Q: What does r²SCAN give for Pd substituting for Fe in bcc Fe [Im-3m] (6.25% Pd)?
A: The lattice parameter a is 2.887 Å, the mean distance between the dopant and its 8 nearest neighbours is 2.545 Å and the atomic volume change ΔΩ/Ω0 is 2.082 %.

Q: What does PBEsol give for monoclinic InGa₃Al₂P₆ [C2, #5]?
A: The theoretical largest gap near EF is 1.461 eV and the theoretical occupied-unoccupied gap is 1.461 eV.

Task: estimate the r2SCAN+SOC result for monoclinic PbCd₃S₄ [Cm, #8].
Answer: CBM effective mass 0.52 m₀

Q: What does SCAN+rVV10 give for the triclinic BaSiTe₃(100) surface [P1̄, #2] (22.6 Å thin film) (remark: doubtful: it includes the strain energy of another functional's geometry)?
A: The specific surface energy is 0.2 J/m².

Task: estimate the r²SCAN result for orthorhombic AgCu₇ [Fmmm, #69].
Answer: lattice parameter a 5.193 Å, length of lattice vector b 7.227 Å and lattice constant c 10.41 Å

Task: estimate the HSE06 result for Ga_{Au} in hexagonal Au₃Cu₂Zn₃ [P6̄2m, #189] (1-in-9 replacement).
Answer: electronic density of states near the Fermi level (within about 0.4 eV) 0.235 states/eV per atom

Task: estimate the r²SCAN result for Sb_{Sn} (6-fold site) in a sheet of Sn₂O₃ (tin sesquioxide) (1-in-12 replacement) (remark: doubtful).
Answer: electron affinity (EA) 3.9 eV

Q: What does r²SCAN give for orthorhombic MgAs₂ [Cmce, #64]?
A: The volume is 22 Å^3/atom.

Task: estimate the HSE06 result for V_{N}[0] (next to 2 Al and 2 Ga) in monoclinic Ga₃AlN₂As₂ [Pm, #6] (32-atom supercell, referenced to the pure elements) (remark: doubtful: it includes the strain energy of another functional's geometry).
Answer: ΔEf 0.9 eV

Q: What does MS-PBEl give for Se substituting for P in NiAs-type AlP [P63/mmc] (1 in 18) (remark: doubtful)?
A: The energy of substitution is -0.7 eV.

Task: estimate the r²SCAN result for the orthorhombic Cs₂PdS₂(100) surface [Cmc2₁, #36] (5.5 Å thin film).
Answer: work function Φ 2.1 eV

Q: What does r²SCAN give for Si_{Mo}[0] (14-fold site) in tetragonal Mo₃Si₄ [I4/mmm, #139] (35-site supercell)?
A: The electronic density of states near the Fermi level (within about 0.4 eV) is 0.249 states/eV per atom.

Q: What does PBEsol give for triclinic LaAg₂Zn₁₀ [P1̄, #2] (remark: doubtful)?
A: The electronic density of states near the Fermi level (within about 0.4 eV) is 0.370 states/eV per atom.

Q: What does HSE06 give for Au_{Ag} in hexagonal La₂PdAgGe₂ [P6̄m2, #187] (11.1% Au-doped)?
A: The electronic density of states near the Fermi level (within about 0.4 eV) is 0.490 states/eV per atom.

Task: estimate the SevenNet-0 (machine-learned potential) result for the orthorhombic Ba₂SnBi₂(001) surface [Immm, #71] (10.2 Å thin film).
Answer: specific surface energy 0.4 J/m²

Task: estimate the GAM result for the hexagonal Sc₃PtZn₃Si₂(101̄0) surface [P6̄2m, #189] (22.5 Å thin film).
Answer: electronic density of states near the Fermi level (within about 0.2 eV) 0.408 states/eV per atom

Q: What does HSE06 give for orthorhombic Ti₆RuCu₅ [Cmm2, #35] (remark: doubtful: it includes the strain energy of another functional's geometry)?
A: The ΔHf is -0.1 eV/atom.

Task: estimate the evGW0@r2SCAN result for a 2D sheet of trigonal MgI₂ (magnesium iodide) [P3m1, #156] (layer count 1).
Answer: theoretical min. direct gap 7.092 eV

Q: What does r²SCAN give for Zn_{Cu} in tetragonal ScTiCu₄GaAl [P4/mmm, #123] (1-in-16 replacement)?
A: The electronic density of states near the Fermi level (within about 0.4 eV) is 0.296 states/eV per atom.

Q: What does r²SCAN give for Ge_{Si} in orthorhombic Zn₂SnSiN₄ [Pmn2₁, #31] (1-in-4 replacement)?
A: The lattice parameter a is 6.383 Å, the length of lattice vector b is 5.643 Å, the lattice constant c is 5.276 Å, the mean distance between the dopant and its 4 nearest neighbours is 1.858 Å and the atomic volume change ΔΩ/Ω0 is 1.275 %.

Q: What does PBEsol give for V_{Fe}[0] in rhombohedral FeNi₂GeO₆ [R3, #146] (40-atom supercell, referenced to the pure elements)?
A: The ΔEf is 3.2 eV.

Q: What does HSE06+D3(BJ) give for Bi_{Se} (site 5 of 5) in trigonal Ga₅Al₃Te₃Se₅ [P3m1, #156] (1-in-15 replacement)?
A: The theoretical largest gap near EF is 0.410 eV and the theoretical occupied-unoccupied gap is 0.000 eV.

Q: What does HSE06 give for Al_{Pd}[0] (site 3 of 4) in tetragonal Zr₂Pd₉Al [P4/mmm, #123] (24-site supercell)?
A: The electronic density of states near the Fermi level (within about 0.4 eV) is 0.324 states/eV per atom.

Q: What does PBEsol give for the hexagonal TiPo(112̄0) surface [P6₃/mmc, #194] (5.6 Å thin film)?
A: The specific surface energy is 0.7 J/m².